First-principles data

Task: estimate the r²SCAN+rVV10 result for Na₂TeBr₃Cl₃ (space group Cm, #8).
Answer: E_form -1.25 eV atom⁻¹

Task: estimate the r2SCAN result for RuNiCu (space group P4mm).
Answer: E_form 0.23 eV atom⁻¹